Crystal  Case  Method  Remark  Bader charge of C (ground state) [e]  Bader charge of C (with the core hole, counting its charge) [e]  Adsorbate's gain of Bader electrons with the core hole (which overstates the charge transfer)
hydroxylated α-Al2O3(1-102), with 4.1 terminal OH and 4.1 bridging OH per nm²  C atom (bonded to 3 H and C) of intact adsorbed EtSH, coverage 0.82 per nm²  r2SCAN on r2SCAN+rVV10 geometries  at best metastable, as a reacted form is lower  0.02  -1.07  0.11
pristine (-111) facet of m-HfO2  C atom (in C3H7O; bonded to H, O and 2 C) of the adsorbed product of the step Ti(OiPr)4 → Ti(OiPr)3* + OiPr*, coverage 0.76 per nm²  r2SCAN on r2SCAN+rVV10 geometries  the product may have lower forms  0.69  -0.48  0.17
α-cristobalite SiO2(101) with 4.9 Q³ silanols/nm²  C atom (in a molecule with no bond to the surface; bonded to 3 H and Si) of intact adsorbed SiMe(OMe)3, coverage 0.61 per nm²  r2SCAN on r2SCAN+rVV10 geometries  -  -0.83  -1.40  0.05